N2H4(ad) → 2 NH2(ad) on Rh(211) (CH2CHCH2 precoverage: 2.8 nm⁻²), 1.07 nm² cell | rev-vdW-DF2 | N···N distance in the TS, breaking bond: 2.01 Å | rigid-slab imaginary frequency at the first-order saddle point, given as a positive number: 267 cm-1 | net Bader charge of the adsorbate at the transition state: -0.10 e | E_ZPE(TS) − E_ZPE(IS): -0.12 eV
decomposition of adsorbed (CH3)2NNH2 to adsorbed N(CH3)2 and adsorbed NH2 on Mo(110) with 8.0 preadsorbed Cl atoms per nm², 1.12 nm² cell | rev-vdW-DF2 (remark: the barrier may be too high, as the path starts above the reactants' lowest state; the layer rearranges into a higher form than its reference, and a lower one may exist) | N···N distance in the TS, breaking bond: 1.84 Å | rigid-slab imaginary frequency at the first-order saddle point, given as a positive number: 500 cm-1 | net Bader charge of the adsorbate at the transition state: -0.16 e | E_ZPE(TS) − E_ZPE(IS): -0.08 eV